First-principles data

With r2SCAN+rVV10, we obtain for a-Si0.67La0.33O0.65N0.79 (remark: a learned potential made the glass) a specific heat capacity in the harmonic approximation at 500 K of 0.581 J g⁻¹ K⁻¹ and a specific heat capacity in the harmonic approximation at 600 K of 0.613 J g⁻¹ K⁻¹.